Simulation summary

With BEEF-vdW, we obtain for V10TiZr (C2/m) (remark: doubtful: the cell and its end members may not have kept one structure) a mixing enthalpy with respect to Cmmm TiV5 and Cmmm ZrV5 of 4.282 meV per atom.